First-principles data

1. Mo2Al2B7C (space group #1), middle pair: hybrid DFT (HSE06) density of states N(E) averaged over approximately E_F ± 0.4 eV 0.204 states/eV per atom